Simulation summary

Formula & Symmetry & System & Functional & Remark & Result & lab value \\
\hline
Ni3VSe4 & P-43m & neutral Ni(V), 32-atom cell, from the pure elements & r²SCAN+rVV10 & - & E_f 1.71 eV & - \\
PbSbO2I & Cmcm & (100) surface, 8.6 Å film & MACE-MPA-0 (machine-learned potential) & - & surface energy 0.36 J m-2 & - \\
Pt4Ru4Mo4WTa3 & Immm & - & HISS & - & calculated energy band gap 0.00 eV & - \\
Zr2Hf3S5Se5 & Cm & - & sX-LDA & - & calculated energy band gap 0.94 eV & - \\
GaZn2Ag(110) & P4/mmm & 9.6 Å film & r²SCAN & - & avg. NN distance rNN 2.695 Å; extent of the slab's atomic coordinates along the surface normal 7.456 Å; smallest interatomic separation 2.662 Å & - \\
TiZrB4(11-20) & P6/mmm & 6.2 Å film & HSE12s & - & vacuum work function 4.32 eV & - \\
GaNa2BO4 & I-4 & - & MACE-MPA-0 (machine-learned potential) & - & shear modulus (VRH average) 47.53 GPa; Hill Young's modulus EH 121.8 GPa; elastic stiffness c11 198.4 GPa; elastic stiffness c12 40.77 GPa; elastic stiffness c13 75.94 GPa; elastic stiffness c33 93.67 GPa & - \\
ZnIrScY & - & (110) thin film, about 10 Å thick, with Lu for the outermost Sc & GGA-PBEsol & - & near-Fermi-level density of states (DOS, window half-width ≈ 0.2 eV) 0.768 states/eV per atom & - \\
KRb4F5(110) & I4/m & 12.4 Å film & r²SCAN+rVV10 & - & calculated energy band gap 5.37 eV & - \\
Fr2Na3I5 & C2/m & (010) surface, 7.4 Å film & r²SCAN & - & calculated direct band gap 3.684 eV & - \\
Sn4Ti2SrBaO12 & I4mm & - & HSE & - & calculated energy band gap 2.40 eV & - \\
InSc4C2S & P-6m2 & - & r²SCAN+SOC & - & near-Fermi-level density of states (DOS, window half-width ≈ 0.4 eV) 0.273 states/eV per atom & - \\
MgSbSe2I(010) & C2/m & 4.0 Å film & HSE & - & avg. NN distance rNN 2.612 Å; extent of the slab's atomic coordinates along the surface normal 3.251 Å; smallest interatomic separation 2.541 Å & - \\
Ga5NPAs3 & Cm & neutral V(Ga) (site 2 of 5), 30-atom cell, from the pure elements & LDA & doubtful: it includes the strain energy of another functional's geometry & E_f 3.61 eV & - \\
Y5Ge3 & P63/mcm & - & vdW-DF-cx & - & near-Fermi-level density of states (DOS, window half-width ≈ 0.4 eV) 0.640 states/eV per atom & - \\
Ta5As2P3 & P-6m2 & Al substituting for As, 1 in 6 & HSE & - & near-Fermi-level density of states (DOS, window half-width ≈ 0.4 eV) 0.251 states/eV per atom & - \\
In2Si2O7 & Fd-3m & - & r²SCAN+rVV10 & - & calculated maximum gap around the Fermi energy 2.642 eV; calculated energy separation between the highest filled and lowest empty states 2.642 eV & - \\
Mg2CdHgSe4 & I-42m & Bi substituting for Se, 1 in 16 & r²SCAN & - & lattice constant a 6.064 Å; unit cell dimension c 12.27 Å; average distance from the dopant site to its 4 nearest neighbors 2.825 Å; volume change per atom 1.863 % & - \\
Sc4GaN5 & I4/mmm & In substituting for Sc (site 2 of 2), 1 in 20 & HSEsol & - & calculated maximum gap around the Fermi energy 1.326 eV; calculated energy separation between the highest filled and lowest empty states 1.326 eV & - \\
Sr5Si4(010) & C2/m & 9.6 Å film & HISS & - & vacuum work function 3.19 eV & - \\
Al3Sc5(110) & P4/mmm & 4.4 Å film & HSE & - & near-Fermi-level density of states (DOS, window half-width ≈ 0.2 eV) 0.800 states/eV per atom & - \\
HfCdN2 & P3m1 & - & HSE & - & volume 13.6 Å³/atom & - \\
InAgSe2 & R-3m & Mn(Ag), 14.3% Mn & MS-B86bl & doubtful: the moment doesn't fit the electron count, so bands are partly filled on this k-mesh & total spin moment ms of the cell 4.988 μ_B; maximum local spin moment 4.427 μ_B & - \\
body-centered cubic Ta(311) & - & 3.5 Å film & r²SCAN & - & surface energy 2.85 J m-2 & Ta (Im-3m): mean surface energy 2.5 J/m² (at the melting point) \\